- Rh4ZnGe2 (space group P4/mmm, tetragonal): DFT (PBEsol) V/N 14.1 Å³/atom
- Hg2Zn3STe4 (space group R3m, rhombohedral): DFT (r2SCAN) V/N 29.3 Å³/atom